First-principles data

Compound & Symmetry & Theory & Result \\
\hline
Cs$_2$KBi$_2$Br$_9$ & P$\bar{3}$m1 & r²SCAN+rVV10 & electron band mass 0.41 m0 \\
Zn3Ga & Pm-3m & DFT-r2SCAN & mean atomic volume 15 Å^3/atom \\
Ba$_3$Mg$_2$In$_7$ & R$\bar{3}$m & DFT-r2SCAN & bulk modulus B 38 GPa \\
CaYPt$_4$Si$_4$ & P4mm & DFT-r2SCAN & enthalpy of formation -1.1 eV per atom \\